Computed values

formula, case, method, quadrupole coupling eQVzz/h of ⁷³Ge [MHz], net spin on the atom (in its Voronoi cell) [electrons]
alpha-quartz GeO2, "(Al_Ge–N_O) defect complex, charge 0, spin 1, about C1 symmetry, nucleus: Ge with 3 O at 1.73 Å and 1 N at 1.88 Å, 1.88 Å from the atom with the most spin", r²SCAN on HSE06 geometries, -19.5, -0.005